GeRh2SiSr (Cmme), substitutional As impurity at the Si site, 1 out of 6 / HSE12s / density of states within about 0.4 eV of the Fermi level 0.400 states/eV per atom
Hf2Zr2TaS10 (P-3m1), neutral S vacancy (site 2 of 5), 45-atom cell / rVV10 / density of states within about 0.4 eV of the Fermi level 0.220 states/eV per atom